Computed values

formula; symmetry; system; method; remark; result
Heusler NbCo2Al; Fm-3m, no. 225; Cu atom occupying a Co lattice site, 12.5% Cu substitution; GAM; -; "density of states within about 0.4 eV of the Fermi level 0.427 states/eV per atom; spin polarisation near the Fermi level 2.29 %; net spin moment of the cell 7.309 μB; largest spin moment on one atom 1.310 μB"
Na2TlPS4; I-42m, no. 121; neutral P-on-Na antisite, 32 atoms per supercell, pure elements as reference; r2SCAN+SOC; doubtful: it includes the strain energy of another functional's geometry; defect formation energy 4.66 eV
CuHfP2; P4/nmm, no. 129; (101) surface plane, 9.9 Å thick film; optB88-vdW; -; density of states within about 0.2 eV of the Fermi level 0.436 states/eV per atom
Hf2Ta3Nb2C7; R-3m, no. 166; Zr atom occupying a Ta lattice site (site 1 of 2), 11.1% Zr substitution; PBEsol; -; density of states within about 0.4 eV of the Fermi level 0.281 states/eV per atom
ZnSiO3; Pnma; neutral Si vacancy, 40-atom cell; r2SCAN; doubtful: the moment doesn't fit the electron count, so bands are partly filled on this k-mesh; "net spin moment of the cell 3.736 μB; largest spin moment on one atom 0.234 μB"
FePtNi2; I4/mmm, no. 139; (100) surface plane, 7.3 Å thick film; PBEsol; -; surface energy 2.52 J/m²
Sc6As2S; C2/m, no. 12; -; PBEsol; -; elastic Debye temperature 430.2 K
BaAg2; P6/mmm, no. 191; (11-20) surface plane, 12.0 Å thick film; optB88-vdW; doubtful: it includes the strain energy of another functional's geometry; surface energy 0.73 J/m²
CaAgGe2; Pnma; Y substituting for Ca, 1 in 8; HISS; -; density of states within about 0.4 eV of the Fermi level 0.196 states/eV per atom
Rh4NiSi2; R-3m, no. 166; -; HSE06; doubtful: it includes the strain energy of another functional's geometry; energy of formation -0.75 eV per atom
chalcopyrite ZnSnP2; I-42d; Pd substituting for Zn, 1 in 8; PET-MAD-S 1.6 (machine-learned potential); -; substitution energy 1.03 eV
Sb2S2Se; R3m, no. 160; As atom occupying a Se lattice site, 1 out of 7; rev-vdW-DF2; -; substitution energy 0.99 eV
copper(I) tetracyanoborate; P-43m, no. 215; Hf atom occupying a Cu lattice site, 1 out of 4; MACE-MPA-0 (machine-learned potential); -; substitution energy -3.26 eV
TaRh; P4/nmm, no. 129; (001) surface plane, 6.0 Å thick film; r2SCAN-L; -; surface energy 3.12 J/m²
Mn3Co7; P4/mmm, no. 123; -; PBEsol; "not the ground state; doubtful"; "lattice constant a 2.424 Å; lattice constant c 17.33 Å; density 9.412 g/cm³; mean distance to the nearest neighbour 2.421 Å; shortest distance between two atoms 2.417 Å"
LaH2I; P-3m1, no. 164; atomically thin sheet, 1 ML; r2SCAN+D3(BJ); -; computed smallest direct gap 3.017 eV